{"compound": "tetragonal MoO9Re2", "space_group": "P4/mmm", "method": "MACE-MPA-0 (machine-learned potential)", "compression modulus [GPa]": 207}
{"compound": "zincblende SiSn", "method": "GFN1-xTB (tight binding)", "compression modulus [GPa]": 64}
{"compound": "Zr2FeAu3", "space_group": "R-3m", "method": "EAM (force field)", "compression modulus [GPa]": 171}
{"compound": "wurtzite CdTe", "space_group": "P63mc", "method": "PET-OMAD-S (machine-learned potential)", "compression modulus [GPa]": 41, "expt.": "CdTe (cubic ZnS type, F-43m): bulk modulus = 42 GPa (mean cation polyhedral modulus, equals crystal's by symmetry)"}
{"compound": "orthorhombic S3Se2Te2Zn7", "space_group": "Imm2", "method": "Stillinger-Weber (force field)", "compression modulus [GPa]": 84}
{"compound": "Pd3ZnO4", "space_group": "Pm-3n", "method": "PBE", "compression modulus [GPa]": 173}
{"compound": "cubic Cd2Zr", "space_group": "Fd-3m", "system": "at the lattice parameters of ZrZn2", "method": "PBEsol", "compression modulus [GPa]": 289}
{"compound": "hexagonal AlInO2", "space_group": "P6_3/mmc", "method": "MACE-MPA-0 (machine-learned potential)", "compression modulus [GPa]": 135}
{"compound": "β′-AgZn", "space_group": "Pm-3m", "method": "PBE", "compression modulus [GPa]": 93}
{"compound": "cubic In2LiRh", "space_group": "Fm-3m", "method": "PBE", "compression modulus [GPa]": 90}
{"compound": "orthorhombic Hf2W", "space_group": "Fmmm", "method": "MACE-MPA-0 (machine-learned potential)", "compression modulus [GPa]": 140}
{"compound": "tetragonal Mg3O4Zn", "space_group": "P4/mmm", "method": "PBEsol", "compression modulus [GPa]": 167}
{"compound": "tetragonal Ba3Hf2O9Pb", "space_group": "P4/mmm", "method": "PBEsol", "compression modulus [GPa]": 152}
{"compound": "LuIn3", "space_group": "Pm-3m", "method": "PBE", "compression modulus [GPa]": 55}
{"compound": "trigonal Co2Fe3Mn", "space_group": "P-3m1", "method": "MACE-MPA-0 (machine-learned potential)", "compression modulus [GPa]": 167}
{"compound": "trigonal As4In3Tl", "space_group": "P3m1", "method": "GFN1-xTB (tight binding)", "compression modulus [GPa]": 49}